- pyrochlore calcium pyrotantalate, -0.5% uniaxial strain along [110]: hybrid DFT (HSE06) calculated smallest direct gap 3.763 eV, energy relative to the unstrained cell 0.336 meV/atom, uniaxial stress, positive in tension -1.400 GPa
- hexagonal RuN3O3Cl in P6_3mc: LAK calculated smallest direct gap 1.494 eV
- monoclinic TiMo2S6 in Cm, +1% biaxial strain in the (100) plane: GFN1-xTB (tight binding) calculated smallest direct gap 0.177 eV
- tetragonal LiSr2CuO4 in P4/mmm: evGW@r2SCAN calculated smallest direct gap 3.293 eV
- orthorhombic BeZnSeTe in Pmm2: DFT (PBEsol) calculated smallest direct gap 1.412 eV
- cubic Pb3ZnS4 in P-43m: B1WC calculated smallest direct gap 2.077 eV
- andalusite (Al2SiO5), +5.4% shear strain between [100] and [001]: optPBE-vdW calculated smallest direct gap 4.955 eV [expt.: unstrained Al2SiO5 (andalusite, Pnnm): band gap = 9.2 eV (300 K, normal-incidence specular reflectance)]
- rhombohedral Al6SbAs5 in R3: HLE17 calculated smallest direct gap 1.896 eV
- tetragonal HfZr3O8 in P422: DFT (r2SCAN) calculated smallest direct gap 4.417 eV
- C2H12Ga2N2 in P21/c, at 0.5 GPa: r2SCAN+D3(BJ) calculated smallest direct gap 5.214 eV
- rhombohedral Ba3Sc4O9 in R-3: PBEsol0 calculated smallest direct gap 6.028 eV
- Be3Zn4S5Se2 in R3m, +2.25% shear strain between [1-100] and [0001]: hybrid DFT (HSE06) calculated smallest direct gap 3.795 eV, energy relative to the unstrained cell 0.973 meV/atom, shear stress 0.806 GPa
- rhombohedral Li5HF4 in R-3m, +3% biaxial strain in the (0001) plane: DFT (r2SCAN) calculated smallest direct gap 6.433 eV
- monoclinic K3Ag2AuAs2 in C2/m, +1.2% biaxial strain in the (001) plane: GLLB-SC calculated smallest direct gap 2.428 eV
- monoclinic Al2SSeTe in Cm: DD-RSH-CAM calculated smallest direct gap 2.525 eV
- ScGeBiTe4, free-standing 2D crystal, +0.5% biaxial strain in its plane: hybrid DFT (HSE06) calculated smallest direct gap 1.259 eV, hole mass (harmonic mean over directions) 0.425 m_e, energy relative to the unstrained cell 0.331 meV/atom, mean in-plane stress, positive in tension 0.569 N/m
- hexagonal calcium arsenide (Ca3As2) in P6_3/mmc: TASK calculated smallest direct gap 2.720 eV
- monoclinic ZrGeSi2O8 in Pm: evGW0@PBEsol calculated smallest direct gap 3.868 eV
- orthorhombic PbCu2TiS4 in I222, at 3 GPa: hybrid DFT (HSE06) calculated smallest direct gap 1.063 eV
- monoclinic Hg2MgZn3S6 in Pm: PBE0-1/3 calculated smallest direct gap 3.109 eV
- rhombohedral titanium nitride bromide (TiNBr) in R-3m: HSE06+D3(BJ) calculated smallest direct gap 2.290 eV
- tetragonal silver lanthanum tungstate (LaAgW2O8) in I-4, +1.5% uniaxial strain along [110]: DFT (r2SCAN) calculated smallest direct gap 3.229 eV
- monoclinic Na2Al2As3 in P2_1/c, +2.4% biaxial strain in the (010) plane: hybrid DFT (HSE06) calculated smallest direct gap 1.890 eV, energy relative to the unstrained cell 6.034 meV/atom, mean in-plane stress, positive in tension 1.660 GPa
- monoclinic Zn3Mg3Se2Te4 in Cm: hybrid DFT (HSE06) calculated smallest direct gap 2.349 eV
- monoclinic Y6ScInN8 in P2/m, -0.8% uniaxial strain along [100]: evGW0@r2SCAN calculated smallest direct gap 1.092 eV
- trigonal ZrTi2Pt3Si3 in P3m1, +2% biaxial strain in the (0001) plane, other dimensions held: M08-SO calculated smallest direct gap 4.164 eV
- Mg2Hg6S5Se3 in P3m1, +1.2% biaxial strain in the (11-20) plane: hybrid DFT (HSE06) calculated smallest direct gap 0.334 eV
- trigonal SrCu2GeS4 in P3_221, +3% uniaxial strain along [11-20]: N12 calculated smallest direct gap 1.415 eV
- SrMg2Bi2O8 in R-3: DFT (PBEsol) calculated smallest direct gap 0.735 eV
- orthorhombic Cu4Hg2SnGeS8 in Amm2: hybrid DFT (HSE06) calculated smallest direct gap 0.934 eV
- monoclinic Mg2HgZnS4 in Cm, +1.5% biaxial strain in the (010) plane: hybrid DFT (HSE06) calculated smallest direct gap 2.297 eV, median energy of the optical transitions 7.390 eV, energy relative to the unstrained cell 3.255 meV/atom, mean in-plane stress, positive in tension 1.592 GPa
- monoclinic Mg3WN4 in C2/m: DFT (PBEsol) calculated smallest direct gap 2.452 eV